First-principles data

GGA-PBEsol gives Os5Ru4As6 (space group R3, no. 146) a density of states within about 0.4 eV of the Fermi energy of 0.715 states/eV per atom and an energy relative to the composition-weighted average of Ru3As2 and Os3As2 in their P-3m1 forms of 0.923 meV atom⁻¹.
HSEsol gives a neutral Ge vacancy in Sc4GeS2 (space group P21/m) (28-atom cell) a density of states within about 0.4 eV of the Fermi energy of 0.483 states/eV per atom.